cubic carbon dioxide (CO2) (Pa-3) was studied in HSE06, where its calculated band gap equals 8.7 eV.
tetragonal Tl2HgSnTe4 (I-42m) was studied in QSGW, where its calculated band gap equals 0.8 eV.
Within HSE06, trigonal LaMgZnNbN4 (P31) is found to have a calculated band gap of 3.1 eV.
monoclinic Sn(TeO3)2 (P21/c) was studied in HSE06, where its calculated band gap equals 4.9 eV.
Within HSE06, Ce2Lu10Pt3Al2Sn7O42 (P-3m1) is found to have a calculated band gap of 2.1 eV.
Within HSE06, ZrNb3O6 (P6322) is found to have a calculated band gap of 0.0 eV.
Within HSE06, monoclinic ordered Cd0.5Zn0.5As2 (P21/c) is found to have a calculated band gap of 0.5 eV.
Within r2SCAN+D4, trigonal ordered Ga0.75Al0.25Te0.25Se0.75 (P3m1) is found to have a calculated band gap of 1.3 eV.
Within r²SCAN, tetragonal BaIrAl4Si2 (P4/mmm) is found to have a calculated band gap of 0.0 eV.
Within HSE06, GaP2 (Cmc21) is found to have a calculated band gap of 1.0 eV.
Within G0W0 with spin-orbit coupling, monoclinic Cs2Sr2SbAsO6 (P21) is found to have a calculated band gap of 5.8 eV.
murdochite-type Mg6MnO8 was studied in r2SCAN+U, where its calculated band gap equals 3.3 eV.